First-principles data

1. PdPtSe3S in Cm: PBEsol+DMFT largest long-lived d-shell local moment in the paramagnetic state 0.022 μB, highest instantaneous on-site magnetic moment of the d electrons 0.982 μB
2. BaLa2Nb2O9 in I4/mmm: DD-RSH-CAM calculated smallest direct gap 3.776 eV, median optical transition energy 10.15 eV
3. Rb3AlF6 (rubidium aluminum fluoride) in I4/m: M06-SX calculated bandgap 8.87 eV
4. Ca3ZnO (calcium zinc oxide) in Pm-3m: MACE-MPA-0 (machine-learned potential) compression modulus 45 GPa
5. Zr2IrCo3 intermetallic in R-3m: vdW-DF-C09 electronic density of states near the Fermi level (within about 0.2 eV) 1.198 states/eV per atom
6. tetragonal BiOBr in P4/nmm: HSE06+D3 electron effective mass 0.35 m0
7. CdHgZn4O6 in P3m1: B3LYP calculated smallest direct gap 0.940 eV
8. Pd2Pt2La4As3P in Cm, ordered Cm structure: DFT (PBEsol) V/N 21.4 Å³/atom